SnRu₂Sc (space group #225), Mössbauer hyperfine parameters of 119Sn by r²SCAN => δ(Sn) relative to CaSnO₃ or SnO₂ 1.27 mm/s, tin quadrupole splitting Δ 0.00 mm/s